Computed values

With PBE+U, we obtain for KFe11O17 (R3m) a highest spin moment of any atom of 4.290 μ_B.

Calculations on an atomically thin sheet of BiVBr6 (uniaxial ε = +3% along the shortest lattice translation) with DFT-PBE yield a highest spin moment of any atom of 1.926 μ_B, an energy difference ΔE with respect to the unstrained lattice of 1.861 meV per atom and an in-plane uniaxial stress (+ tensile, − compressive) of 0.393 N/m.

Calculations on AgFe2Al3O8 (R3m) with DFT-r2SCAN yield a highest spin moment of any atom of 4.040 μ_B.

Calculations on Lu2CoGe4 (Cmcm) with DFT-PBE yield a highest spin moment of any atom of 0.000 μ_B.

Calculations on NiAs-type MnSe with DFT-r2SCAN yield a highest spin moment of any atom of 4.327 μ_B.

With DFT-PBE, we obtain for RbMnBr3 (P6_3/mmc) (AFM stacking of FM (0001) layers) a highest spin moment of any atom of 4.266 μ_B and an energy difference ΔE with respect to the ferromagnetically initialised state of -56.04 meV per Mn atom. Experimentally, RbMnBr3 (CsNiCl3 type, P63/mmc) has an ordered moment of 3.6 μB (for Mn, extrapolated to 0 K, neutron diffraction).

With PBE+U, we obtain for Ag2CoVO4 (P2/c) a highest spin moment of any atom of 2.690 μ_B.

With PBE+U, we obtain for Gd4Rh4Si3 (C2/c) a highest spin moment of any atom of 6.940 μ_B.

With HSEsol, we obtain for Mn2NF (R-3m) (remark: not the ground state) a highest spin moment of any atom of 3.609 μ_B.

Calculations on calcite-type MnCO3 (-1% [11-20] uniaxial strain) with DFT-PBEsol yield a highest spin moment of any atom of 4.110 μ_B, an energy difference ΔE with respect to the unstrained lattice of 0.485 meV per atom and a σ_uniaxial (tensile > 0) of -1.447 GPa. In experiments on unstrained MnCO3 (calcite, R-3c), the ordered moment is 5 μB (for Mn).

With DFT-PBE, we obtain for Sc8Zr3Fe4 (Fm-3m) a highest spin moment of any atom of 0.710 μ_B.

With PBE+U, we obtain for LiV3Zn2O8 (C2/m) a highest spin moment of any atom of 1.840 μ_B.